α-cristobalite SiO2(101) terminated by 4.9 non-geminal single silanol groups per nm², reaction O-SiHMe(OEt)* + O3 → O-SiH(OEt)(OOOMe)* (oxidant's insertion; following O-H* + SiHMe(OEt)2 → O-SiHMe(OEt)* + EtOH; the grafted Si is bonded to one O of the surface), 1.63 nm² cell | r²SCAN+rVV10 | Bader charge of the reacting Si atom at the transition state 3.09 e | Bader charge of the reacting C atom at the transition state -0.35 e
BAs (F-43m), in shear on (111) along [1-10], other stresses relaxed | r2SCAN | strain normal to the plane (at 21% shear strain) 1.2 % | strain normal to the plane (at 24.5% shear strain) 1.4 % | strain normal to the plane (at 28% shear strain) 1.5 % | strain normal to the plane (at 31.5% shear strain) 1.7 % | strain normal to the plane (at 35% shear strain) 2.0 % | strain normal to the plane (at 38.5% shear strain) 2.5 %